First-principles data

Task: estimate the GGA-PBEsol result for the tetragonal Na₃Cu₂F₅(110) surface (I4/mmm) (9.5 Å film).
Answer: ionization potential (IP) 4.0 eV

Q: What does LDA give for substitutional As on the Se site (As_{Se}) (site 3 of 3) in trigonal InGa₃Se₃S (P3m1) (1 in 12)?
A: The theoretical ε(lowest unoccupied) − ε(highest occupied) is 0.000 eV.

Task: estimate the HSE06@PBE result for a neutral native Cl interstitial (Clᵢ) in trigonal Mg₃FCl₅ (P3m1) (36-atom cell).
Answer: theoretical widest band gap in the vicinity of the Fermi level 3.659 eV, theoretical ε(lowest unoccupied) − ε(highest occupied) 2.173 eV, net magnetic moment of the simulation cell (spin only) 1 μB and maximum site-projected spin moment 0.249 μB

Task: estimate the r²SCAN result for hexagonal Ni₆CuAg₂In₃ (P6̄m2).
Answer: DOS within ~0.4 eV of EF 0.701 states/eV per atom and mixing energy relative to Ni₂AgIn and Ni₂CuIn in the P6̄m2 structure -2.140 meV/atom

Task: estimate the GGA-PBEsol result for monoclinic Cu₃AlIn₂O₆ (C2/m).
Answer: enthalpy of formation -1.4 eV/atom

Task: estimate the HSE06@PBE result for a (110) film of BeSnP2 (about 10 Å thick (on the ordered crystal's own axes), with Sb for the outermost P).
Answer: theoretical minimum direct energy gap 1.039 eV

Task: estimate the r2SCAN+rVV10 result for the (100) surface of CoNiB2 (Pmn21) (4.5 Å film).
Answer: density of states at the Fermi energy 0.635 states/eV per atom

Task: estimate the PBE+D3(BJ) result for rhombohedral Be₂Cd₂HgTe₅ (R3m).
Answer: theoretical energy band gap 0.9 eV

Q: What does r²SCAN give for a neutral vacancy on the vanadium sublattice (v_{V}) (11-fold site) in monoclinic TiV₃O₈ (Cm) (36-atom cell, from the pure elements) (remark: doubtful: it includes the strain energy of another functional's geometry)?
A: The formation energy E_f is 6.3 eV.

Task: estimate the r²SCAN result for Na2TaAsO6 (R-3).
Answer: enthalpy of formation -2.2 eV/atom

Task: estimate the GGA-PBEsol result for the trigonal Ti₃CN₂(101̄0) surface (P3̄m1) (10.4 Å film).
Answer: surface formation energy 3.4 J m⁻²

Q: What does GGA-PBEsol give for substitutional Cl on the S site (Cl_{S}) in a sheet of germanium monosulfide (1 in 16) (remark: doubtful: it includes the strain energy of another functional's geometry)?
A: The energy of substitution is 0.5 eV.

Q: What does PBE+D3 give for substitutional Pb on the Li site (Pb_{Li}) (site 1 of 2) in cubic NaAg₃Li₄S₄ (P4̄3m) (12.5% Pb) (remark: doubtful)?
A: The net magnetic moment of the simulation cell (spin only) is 0.000 μB and the maximum site-projected spin moment is 0.000 μB.

Q: What does GGA-PBE give for NaAg2CuI4 (P-42m)?
A: The static εr is 7.

Q: What does PBE+D3(BJ) give for a 2D sheet of trigonal ZrMoTeO₈ (P3m1) (1 layer) (remark: doubtful)?
A: The effective mass of electrons is 2.82 m₀.

Q: What does GGA-PBEsol give for the (100) surface of cassiterite (tin dioxide) (4.8 Å film)?
A: The E_vac − E_CBM is 6.3 eV.
In the lab, SnO2 (P42/mnm) shows an electron affinity of 4.8 eV.